Relaxed structures from a DFT study of Mn on Si's site at the Frank partial of interstitial type in Si (Fd-3m)

They can include metastable forms and reference structures, such as a clean host or a free molecule. Learned potentials proposed many of the starting structures, and made any amorphous part.

The defect in the dipole's cell (MnSi623, net moment 3 μB), relaxed in r2SCAN:
624
Lattice="20.0514 -20.3168 -0.0005 20.2121 20.3168 -0.0013 0 0 15.3992" pbc="T T T"
Si 25.358 -12.393 0.02
Si 18.65 -9.759 0.022
Si 14.119 -9.169 0.012
Si 20.899 -9.01 0.039
Si 14.135 -6.775 0.047
Si 30.072 4 0.016
Si 30.035 6.458 0.016
Si 25.572 6.777 0.042
Si 18.797 9.023 0.036
Si 25.585 9.172 0.005
Si 21.046 9.771 0.017
Si 14.332 12.404 0.016
Si 25.374 -10.049 0.054
Si 27.658 -9.52 0.095
Si 27.655 -7.137 0.105
Si 20.924 -6.659 0.076
Si 29.918 -6.556 0.11
Si 23.202 -5.97 0.091
Si 16.37 -5.899 0.068
Si 29.942 -4.159 0.132
Si 23.248 -3.595 0.127
Si 16.383 -3.518 0.116
Si 25.533 -2.884 0.143
Si 11.799 -2.813 0.122
Si 18.663 -2.738 0.123
Si 21.045 2.749 0.121
Si 27.926 2.79 0.109
Si 23.327 3.527 0.111
Si 16.454 3.604 0.135
Si 23.335 5.908 0.064
Si 16.496 5.98 0.095
Si 9.777 6.561 0.128
Si 18.775 6.671 0.075
Si 12.041 7.144 0.113
Si 12.037 9.527 0.093
Si 14.321 10.06 0.054
Si 25.504 -0.464 0.238
Si 18.715 -0.366 0.185
Si 20.993 0.377 0.181
Si 14.166 2.895 0.164
Si 9.757 4.164 0.175
Si 27.775 0.293 0.317
Si 14.175 0.473 0.277
Si 11.913 -0.296 0.427
Mn 30.857 1.397 1.305
Si 8.295 -1.34 1.475
Si 6.007 -1.138 1.602
Si 35.744 -1.873 1.745
Si 33.617 -1.003 1.663
Si 5.943 1.124 1.659
Si 33.232 1.281 1.688
Si 3.832 1.954 1.743
Si 37.78 1.979 1.737
Si 22.079 18.349 1.736
Si 19.72 -19.145 1.755
Si 17.562 -15.995 1.846
Si 6.384 -4.772 1.843
Si 8.501 -3.636 1.843
Si 22.125 16.007 1.837
Si 19.932 19.161 1.754
Si 24.117 -16.063 1.873
Si 19.757 -15.201 1.861
Si 26.442 -13.253 1.943
Si 13.107 -13.157 1.894
Si 19.758 -12.868 1.903
Si 15.287 -12.208 1.903
Si 21.994 -12.138 1.922
Si 15.285 -9.857 1.935
Si 10.813 -9.578 1.9
Si 10.858 -7.197 1.893
Si 33.316 -4.728 1.893
Si 35.593 -4.193 1.867
Si 6.362 4.738 1.899
Si 33.392 4.852 1.871
Si 28.853 7.188 1.902
Si 22.196 9.03 1.944
Si 28.899 9.576 1.893
Si 24.426 9.884 1.925
Si 17.701 12.16 1.916
Si 24.431 12.242 1.888
Si 19.936 12.887 1.896
Si 26.615 13.217 1.869
Si 13.247 13.262 1.941
Si 19.928 15.219 1.854
Si 28.74 -10.44 2.023
Si 22.02 -9.8 1.96
Si 24.297 -9.168 1.981
Si 17.511 -9.008 1.951
Si 30.996 -7.49 2.023
Si 24.327 -6.798 2.011
Si 17.525 -6.649 1.989
Si 26.613 -6.169 2.03
Si 12.979 -6.032 1.975
Si 19.787 -5.877 2.004
Si 12.967 -3.595 2.037
Si 19.819 -3.514 2.043
Si 15.229 -2.736 2.048
Si 24.488 2.743 2.04
Si 19.889 3.53 2.042
Si 26.757 3.592 2.024
Si 31.384 3.619 1.989
Si 19.919 5.894 2.002
Si 26.73 6.031 1.968
Si 13.108 6.208 2.042
Si 22.182 6.667 1.984
Si 15.388 6.828 2.016
Si 8.694 7.497 2.038
Si 15.409 9.192 1.98
Si 17.683 9.823 1.957
Si 10.954 10.447 2.021
Si 26.673 -3.745 2.056
Si 28.967 -3.074 2.074
Si 22.108 -2.785 2.055
Si 22.14 -0.409 2.113
Si 17.574 0.422 2.118
Si 17.599 2.799 2.062
Si 10.792 3.156 2.135
Si 13.071 3.801 2.079
Si 15.305 -0.34 2.174
Si 24.41 0.347 2.156
Si 28.974 -0.57 2.258
Si 10.873 0.718 2.427
Si 8.82 -0.069 3.337
Si 31.024 0.249 3.358
Si 5.029 -1.93 3.548
Si 34.566 1.942 3.511
Si 32.52 -1.576 3.621
Si 36.738 1.183 3.632
Si 7.144 1.594 3.579
Si 20.741 -18.342 3.682
Si 2.874 -1.16 3.651
Si 36.817 -1.129 3.655
Si 2.829 1.154 3.667
Si 18.905 18.362 3.675
Si 20.832 -16.001 3.781
Si 23.049 -15.262 3.8
Si 16.49 -15.223 3.787
Si 16.441 -12.9 3.823
Si 23.08 -12.948 3.843
Si 18.652 -12.093 3.834
Si 11.957 -10.221 3.832
Si 9.707 -6.543 3.807
Si 5.179 -4.22 3.758
Si 9.725 -4.152 3.791
Si 32.244 -3.868 3.822
Si 7.444 3.879 3.821
Si 30.01 4.185 3.818
Si 34.543 4.232 3.791
Si 29.996 6.57 3.828
Si 32.129 7.735 3.818
Si 27.747 10.237 3.819
Si 21.049 12.112 3.824
Si 27.787 12.605 3.797
Si 23.262 12.918 3.809
Si 16.608 12.975 3.832
Si 23.222 15.24 3.767
Si 16.628 15.294 3.783
Si 18.849 16.019 3.772
Si 25.36 -12.39 3.868
Si 25.377 -10.045 3.903
Si 18.657 -9.752 3.872
Si 27.66 -9.513 3.943
Si 14.121 -9.158 3.862
Si 20.906 -9.003 3.889
Si 14.136 -6.767 3.898
Si 20.932 -6.652 3.924
Si 23.213 -5.962 3.939
Si 16.371 -5.895 3.918
Si 23.334 5.909 3.912
Si 16.496 5.98 3.944
Si 18.775 6.671 3.923
Si 25.571 6.779 3.888
Si 18.798 9.023 3.884
Si 25.585 9.173 3.851
Si 12.037 9.527 3.943
Si 21.047 9.771 3.865
Si 14.321 10.058 3.903
Si 14.333 12.401 3.864
Si 27.657 -7.128 3.953
Si 29.917 -6.538 3.954
Si 29.933 -4.133 3.985
Si 23.262 -3.585 3.972
Si 16.384 -3.516 3.966
Si 25.555 -2.877 3.991
Si 11.798 -2.813 3.971
Si 18.664 -2.736 3.972
Si 18.716 -0.364 4.034
Si 20.994 0.378 4.027
Si 21.046 2.75 3.968
Si 27.938 2.839 3.961
Si 14.166 2.895 4.013
Si 23.327 3.529 3.956
Si 16.454 3.604 3.984
Si 9.757 4.163 4.025
Si 9.777 6.561 3.977
Si 12.041 7.144 3.963
Si 25.592 -0.459 4.084
Si 14.173 0.473 4.126
Si 27.884 0.32 4.188
Si 11.911 -0.295 4.277
Si 8.294 -1.34 5.325
Si 31.455 1.42 5.387
Si 6.007 -1.14 5.451
Si 33.745 -1.091 5.533
Si 5.941 1.122 5.509
Si 33.732 1.174 5.491
Si 19.712 -19.144 5.596
Si 35.846 -1.939 5.592
Si 3.831 1.955 5.592
Si 37.771 1.983 5.572
Si 22.073 18.35 5.582
Si 19.923 19.161 5.597
Si 24.117 -16.063 5.722
Si 17.573 -15.993 5.704
Si 19.765 -15.203 5.715
Si 13.094 -13.187 5.737
Si 10.856 -7.19 5.746
Si 6.385 -4.773 5.692
Si 33.333 -4.728 5.744
Si 35.626 -4.239 5.718
Si 8.502 -3.636 5.693
Si 31.214 3.7 5.738
Si 6.362 4.739 5.749
Si 33.332 4.809 5.712
Si 24.432 12.242 5.737
Si 19.937 12.886 5.745
Si 26.616 13.217 5.719
Si 19.929 15.218 5.7
Si 22.125 16.008 5.685
Si 26.442 -13.252 5.793
Si 19.759 -12.87 5.755
Si 15.276 -12.219 5.75
Si 21.993 -12.142 5.772
Si 15.28 -9.864 5.783
Si 22.015 -9.806 5.81
Si 10.81 -9.567 5.755
Si 24.29 -9.179 5.83
Si 17.509 -9.011 5.8
Si 17.525 -6.65 5.838
Si 12.978 -6.028 5.826
Si 26.726 6.048 5.82
Si 22.182 6.668 5.833
Si 28.843 7.218 5.758
Si 22.197 9.03 5.793
Si 15.41 9.191 5.829
Si 28.891 9.596 5.751
Si 17.684 9.825 5.804
Si 24.427 9.884 5.774
Si 17.701 12.163 5.76
Si 13.251 13.263 5.787
Si 28.741 -10.437 5.872
Si 30.998 -7.481 5.868
Si 24.313 -6.814 5.862
Si 26.593 -6.196 5.883
Si 19.788 -5.876 5.852
Si 26.632 -3.788 5.913
Si 12.966 -3.592 5.887
Si 19.822 -3.513 5.89
Si 22.114 -2.783 5.9
Si 15.228 -2.734 5.898
Si 22.155 -0.406 5.947
Si 24.487 2.75 5.885
Si 17.6 2.799 5.91
Si 19.889 3.53 5.889
Si 26.748 3.612 5.872
Si 13.071 3.8 5.929
Si 19.919 5.894 5.851
Si 13.108 6.208 5.891
Si 15.389 6.827 5.866
Si 8.694 7.499 5.886
Si 10.954 10.452 5.867
Si 28.909 -3.141 5.954
Si 15.305 -0.339 6.023
Si 17.573 0.423 5.965
Si 24.434 0.353 5.983
Si 10.791 3.155 5.985
Si 28.839 -0.7 6.226
Si 10.869 0.717 6.278
Si 8.815 -0.068 7.19
Si 30.873 0.075 7.17
Si 5.028 -1.933 7.398
Si 32.545 -1.583 7.445
Si 7.135 1.594 7.433
Si 34.68 1.956 7.444
Si 20.733 -18.345 7.531
Si 2.872 -1.161 7.498
Si 36.841 -1.139 7.52
Si 2.823 1.153 7.514
Si 36.823 1.175 7.517
Si 18.925 18.355 7.535
Si 20.835 -16.003 7.634
Si 16.478 -15.219 7.631
Si 5.181 -4.224 7.61
Si 9.724 -4.149 7.643
Si 34.524 4.244 7.629
Si 23.223 15.239 7.616
Si 16.643 15.275 7.646
Si 18.859 16.013 7.625
Si 23.051 -15.265 7.652
Si 23.08 -12.951 7.694
Si 16.438 -12.899 7.671
Si 25.358 -12.393 7.719
Si 18.65 -12.094 7.683
Si 11.958 -10.227 7.679
Si 18.653 -9.754 7.722
Si 14.119 -9.16 7.711
Si 20.902 -9.007 7.738
Si 14.136 -6.769 7.747
Si 9.706 -6.539 7.661
Si 32.25 -3.87 7.662
Si 7.442 3.878 7.671
Si 29.965 4.183 7.667
Si 29.99 6.568 7.674
Si 25.567 6.785 7.742
Si 32.126 7.728 7.662
Si 18.799 9.023 7.733
Si 25.582 9.178 7.705
Si 21.049 9.77 7.715
Si 27.742 10.247 7.678
Si 21.05 12.111 7.674
Si 14.335 12.4 7.713
Si 27.784 12.612 7.653
Si 23.264 12.917 7.659
Si 16.614 12.961 7.687
Si 25.374 -10.049 7.753
Si 27.658 -9.52 7.794
Si 27.655 -7.137 7.804
Si 20.925 -6.656 7.774
Si 29.918 -6.555 7.811
Si 23.204 -5.969 7.79
Si 16.371 -5.896 7.767
Si 29.937 -4.158 7.845
Si 23.248 -3.593 7.825
Si 16.385 -3.516 7.814
Si 25.533 -2.885 7.846
Si 11.797 -2.812 7.823
Si 18.664 -2.736 7.818
Si 21.044 2.751 7.817
Si 27.903 2.827 7.811
Si 23.325 3.529 7.805
Si 16.455 3.604 7.833
Si 23.333 5.911 7.762
Si 16.497 5.98 7.793
Si 9.776 6.56 7.826
Si 18.777 6.671 7.773
Si 12.04 7.143 7.811
Si 12.037 9.526 7.789
Si 14.322 10.057 7.751
Si 18.72 -0.364 7.877
Si 21 0.378 7.867
Si 14.167 2.895 7.863
Si 9.755 4.162 7.874
Si 25.529 -0.463 7.95
Si 14.172 0.473 7.975
Si 11.911 -0.295 8.126
Si 27.788 0.305 8.075
Si 31.389 1.357 9.143
Si 8.288 -1.34 9.177
Si 6 -1.139 9.303
Si 33.672 1.152 9.323
Si 35.843 -1.943 9.444
Si 33.735 -1.11 9.379
Si 5.928 1.123 9.363
Si 22.084 18.348 9.436
Si 19.742 -19.146 9.467
Si 17.566 -15.992 9.55
Si 6.384 -4.776 9.549
Si 8.499 -3.636 9.546
Si 3.813 1.951 9.45
Si 37.811 1.984 9.457
Si 22.13 16.006 9.536
Si 19.938 19.159 9.456
Si 24.116 -16.067 9.574
Si 19.759 -15.203 9.563
Si 26.44 -13.255 9.643
Si 13.085 -13.204 9.582
Si 19.756 -12.872 9.604
Si 15.267 -12.228 9.598
Si 21.99 -12.145 9.622
Si 15.275 -9.871 9.632
Si 10.811 -9.574 9.603
Si 17.503 -9.017 9.65
Si 10.856 -7.195 9.595
Si 33.329 -4.732 9.59
Si 35.623 -4.244 9.567
Si 31.197 3.645 9.553
Si 6.36 4.736 9.599
Si 33.311 4.787 9.557
Si 28.842 7.211 9.609
Si 22.197 9.031 9.646
Si 28.89 9.588 9.603
Si 24.427 9.885 9.629
Si 17.705 12.155 9.615
Si 24.431 12.243 9.591
Si 19.939 12.883 9.596
Si 26.618 13.212 9.579
Si 13.251 13.258 9.636
Si 19.936 15.215 9.554
Si 28.739 -10.443 9.722
Si 22.011 -9.81 9.66
Si 24.285 -9.184 9.68
Si 31 -7.497 9.72
Si 24.306 -6.822 9.712
Si 17.519 -6.655 9.688
Si 26.585 -6.206 9.732
Si 12.978 -6.031 9.675
Si 19.781 -5.882 9.702
Si 12.967 -3.594 9.737
Si 19.812 -3.518 9.74
Si 15.229 -2.735 9.747
Si 24.472 2.745 9.739
Si 19.89 3.531 9.74
Si 26.733 3.604 9.727
Si 19.919 5.896 9.702
Si 26.723 6.042 9.671
Si 13.108 6.208 9.74
Si 22.184 6.668 9.685
Si 15.389 6.825 9.715
Si 8.693 7.494 9.736
Si 15.411 9.188 9.678
Si 17.685 9.819 9.656
Si 10.954 10.441 9.718
Si 26.62 -3.8 9.76
Si 28.897 -3.159 9.801
Si 22.099 -2.789 9.752
Si 22.123 -0.412 9.804
Si 24.387 0.348 9.845
Si 17.575 0.423 9.811
Si 17.6 2.799 9.76
Si 10.792 3.155 9.834
Si 13.071 3.8 9.778
Si 15.306 -0.34 9.87
Si 28.812 -0.721 10.067
Si 10.872 0.717 10.127
Si 8.818 -0.067 11.036
Si 30.856 0.07 10.979
Si 5.024 -1.928 11.253
Si 32.528 -1.587 11.29
Si 7.14 1.595 11.276
Si 34.626 1.937 11.285
Si 20.722 -18.346 11.413
Si 2.867 -1.16 11.358
Si 36.842 -1.14 11.367
Si 2.814 1.153 11.384
Si 36.783 1.173 11.363
Si 18.926 18.356 11.385
Si 20.829 -16.004 11.484
Si 23.047 -15.267 11.501
Si 16.467 -15.227 11.478
Si 23.076 -12.953 11.544
Si 16.431 -12.906 11.518
Si 18.643 -12.1 11.532
Si 11.957 -10.235 11.528
Si 9.708 -6.545 11.512
Si 5.177 -4.218 11.462
Si 9.726 -4.153 11.493
Si 32.243 -3.876 11.509
Si 7.443 3.879 11.52
Si 29.974 4.147 11.504
Si 34.512 4.23 11.471
Si 29.999 6.539 11.517
Si 32.125 7.716 11.51
Si 27.755 10.223 11.543
Si 21.048 12.112 11.527
Si 27.791 12.595 11.512
Si 23.261 12.919 11.511
Si 16.614 12.96 11.537
Si 23.221 15.241 11.471
Si 16.644 15.273 11.493
Si 18.858 16.013 11.473
Si 25.356 -12.397 11.569
Si 25.37 -10.054 11.603
Si 18.649 -9.76 11.571
Si 27.655 -9.525 11.643
Si 14.117 -9.165 11.561
Si 20.896 -9.013 11.588
Si 14.135 -6.773 11.597
Si 20.919 -6.662 11.624
Si 23.197 -5.977 11.64
Si 16.369 -5.899 11.617
Si 23.336 5.91 11.616
Si 16.497 5.981 11.644
Si 18.776 6.672 11.625
Si 25.573 6.779 11.598
Si 18.797 9.024 11.587
Si 25.586 9.172 11.559
Si 12.038 9.524 11.642
Si 21.047 9.771 11.567
Si 14.323 10.052 11.6
Si 14.337 12.394 11.559
Si 27.649 -7.145 11.654
Si 29.915 -6.568 11.657
Si 29.93 -4.177 11.687
Si 23.236 -3.601 11.673
Si 16.383 -3.518 11.665
Si 25.52 -2.9 11.694
Si 11.799 -2.814 11.672
Si 18.661 -2.738 11.671
Si 18.709 -0.365 11.73
Si 20.982 0.378 11.723
Si 21.042 2.751 11.67
Si 27.901 2.808 11.654
Si 14.167 2.895 11.712
Si 23.324 3.53 11.661
Si 16.455 3.604 11.684
Si 9.756 4.162 11.725
Si 9.776 6.56 11.677
Si 12.04 7.142 11.662
Si 25.5 -0.478 11.792
Si 14.176 0.473 11.825
Si 27.752 0.28 11.906
Si 11.914 -0.296 11.975
Si 8.296 -1.339 13.024
Si 31.344 1.29 12.983
Si 6.008 -1.138 13.152
Si 33.734 -1.114 13.22
Si 5.946 1.124 13.211
Si 33.633 1.148 13.187
Si 19.68 -19.144 13.333
Si 35.842 -1.941 13.289
Si 3.835 1.954 13.297
Si 37.726 1.976 13.333
Si 22.069 18.352 13.293
Si 19.917 19.161 13.316
Si 24.117 -16.063 13.424
Si 17.557 -15.998 13.397
Si 19.753 -15.209 13.411
Si 13.081 -13.218 13.43
Si 15.263 -12.234 13.447
Si 10.858 -7.201 13.446
Si 6.384 -4.771 13.394
Si 33.335 -4.743 13.427
Si 35.625 -4.242 13.411
Si 8.501 -3.635 13.393
Si 31.206 3.589 13.39
Si 6.361 4.738 13.449
Si 33.306 4.771 13.403
Si 24.431 12.242 13.439
Si 19.935 12.887 13.448
Si 26.614 13.219 13.422
Si 19.927 15.219 13.408
Si 22.121 16.01 13.389
Si 26.442 -13.253 13.493
Si 19.75 -12.877 13.454
Si 21.984 -12.151 13.472
Si 15.274 -9.876 13.482
Si 22.005 -9.817 13.51
Si 10.813 -9.583 13.454
Si 24.278 -9.193 13.53
Si 17.502 -9.019 13.5
Si 17.519 -6.657 13.538
Si 12.978 -6.034 13.525
Si 26.735 6.029 13.525
Si 22.182 6.667 13.535
Si 28.881 7.146 13.485
Si 22.196 9.03 13.496
Si 15.409 9.192 13.53
Si 28.91 9.547 13.47
Si 17.683 9.826 13.51
Si 24.426 9.884 13.477
Si 17.699 12.164 13.472
Si 13.253 13.251 13.48
Si 28.74 -10.44 13.573
Si 31 -7.494 13.571
Si 24.295 -6.834 13.561
Si 26.571 -6.224 13.582
Si 19.782 -5.882 13.553
Si 26.596 -3.828 13.608
Si 12.967 -3.596 13.587
Si 19.814 -3.518 13.592
Si 28.864 -3.203 13.632
Si 22.102 -2.788 13.604
Si 15.228 -2.736 13.598
Si 24.481 2.742 13.592
Si 17.599 2.799 13.612
Si 19.889 3.529 13.593
Si 26.751 3.595 13.576
Si 13.072 3.8 13.628
Si 19.919 5.894 13.553
Si 13.108 6.208 13.591
Si 15.389 6.828 13.566
Si 8.694 7.496 13.587
Si 10.955 10.444 13.569
Si 22.118 -0.411 13.653
Si 15.305 -0.34 13.723
Si 24.381 0.347 13.693
Si 17.573 0.422 13.667
Si 10.792 3.156 13.684
Si 28.761 -0.789 13.852
Si 10.875 0.717 13.976
Si 30.771 -0.079 14.769
Si 8.822 -0.069 14.887
Si 5.03 -1.929 15.098
Si 32.514 -1.618 15.11
Si 7.148 1.595 15.129
Si 20.739 -18.344 15.238
Si 2.874 -1.16 15.202
Si 36.806 -1.134 15.23
Si 2.828 1.153 15.218
Si 34.477 1.922 15.211
Si 18.898 18.363 15.245
Si 20.83 -16.002 15.332
Si 16.469 -15.231 15.326
Si 5.178 -4.219 15.309
Si 9.726 -4.152 15.341
Si 32.257 -3.897 15.345
Si 36.674 1.175 15.251
Si 34.513 4.226 15.317
Si 27.787 12.604 15.349
Si 23.221 15.241 15.317
Si 18.846 16.02 15.328
Si 23.047 -15.264 15.351
Si 23.078 -12.95 15.393
Si 16.429 -12.907 15.368
Si 18.643 -12.1 15.382
Si 11.957 -10.244 15.378
Si 9.707 -6.543 15.358
Si 7.444 3.88 15.37
Si 32.131 7.701 15.365
Si 27.747 10.237 15.374
Si 21.048 12.112 15.376
Si 23.261 12.919 15.359
Si 16.607 12.976 15.394
Si 16.626 15.295 15.356
